Computed values

zircon-type ZrSiO$_{4}$, $\mathrm{P_{Si}}$-$\mathrm{H_{i}}$ complex, Cs-symmetric defect, net charge 0
functional: PBEsol at r2SCAN's lattice
bond length P-H (at the defect): 1.413 Å